First-principles data

When a freestanding Hf₀.₅Zr₀.₅O₂ membrane with (101) faces and 8 cation layers, derived from the polar oIII polymorph (Pca2_1) (polarization along c, alternating Hf and Zr planes, 3 O replaced by NH per 37 Å² cell on each surface) is calculated with r2SCAN+rVV10 (remark: not checked against measurements; it may have no barrier to the lower form; only metastable), the average nearest-neighbour bond length in cation plane 7 starting from the polarisation's positive face is 2.137 Å and the average nearest-neighbour bond length in cation plane 8 starting from the polarisation's positive face is 2.103 Å.